Computed values

We ran r²SCAN ΔSCF on r²SCAN+rVV10 geometries on a surface Mo atom (bonded to 10 Mo, and to O of the adsorbate; 0.1 Å above the adsorbate-free surface's top heavy atom; one of 3 alike) beside reacted RuO4 (split into ORu (on Mo) and 3 × O (on Mo)) on bare Mo(110) surface (surface coverage 0.89 nm⁻²) (remark: its lab check passed, but had no case like this; other products may be lower) and found that its BE(Mo 3d5/2) relative to the Fermi edge with single-line experimental calibration is 228.02 eV, its Mo 3d5/2 core-level shift with respect to the substrate line is 0.12 eV, its Mo 3d5/2 initial-state shift vs. the substrate line is 0.26 eV and its Mo 3d5/2 core-level shift from the substrate line (final-state part only) is -0.14 eV.
We ran r²SCAN ΔSCF on r²SCAN+rVV10 geometries on a Mo atom (bonded to 2 O and 2 Cl, and to 2 Ru and Al of the surface) of intact adsorbed MoO2Cl2 on clean (110)-oriented RuAl surface (surface coverage 1.00 nm⁻²) (remark: its lab check passed, but had no case like this; partly dissociated, with a bond stretched by over 18%; its calibration, in a metal, may not carry over; at best metastable, as a reacted form is lower; less sure for a transition metal in a compound) and found that its BE(Mo 3d5/2) relative to the Fermi edge with single-line experimental calibration is 229.46 eV.